{"formula": "CH2CNHC adsorbed on the Co (0001) facet", "xc": "rev-vdW-DF2", "closest C(ads)–Co(surf) contact [Å]": 1.84, "closest N(ads)–Co(surf) contact [Å]": 2.09, "length of the longest C-N bond within the adsorbed species [Å]": 1.43, "N–H bond distance in the adsorbate [Å]": 1.03, "carbon–carbon bond length in the adsorbate [Å]": 1.42, "length of the longest C-H bond within the adsorbed species [Å]": 1.10}